DFT results

Crystal; Case; Functional; Length of the shortest silicon–cobalt bond [Å]; Longest Si–Co bond [Å]; Length of the Si-O bond to the adsorbed species [Å]
adsorbate-free CoSi2(111) cut to expose an intact Si-Co-Si sandwich layer; "surface Si atom (bonded to 3 Co, and to O of the adsorbate; 0.1 Å above the adsorbate-free surface's top heavy atom) beside intact adsorbed HCHO, 0.91 nm⁻² coverage"; r2SCAN+rVV10; 2.22; 2.39; 1.74